Calculations on a neutral Si vacancy in TaSi2 (space group P3212) (27-atom cell, Ta-rich) with DFT (r2SCAN) yield an E_f of 1.44 eV.

With DFT (PBEsol), we obtain for Cu₂Ni₂Co (space group C2, No. 5) a DOS near EF (about ±0.4 eV) of 1.059 states/eV per atom, an electron spin polarization in an energy window around EF of -54.52 % and a highest spin magnetic moment among all atomic sites of 1.654 Bohr magnetons.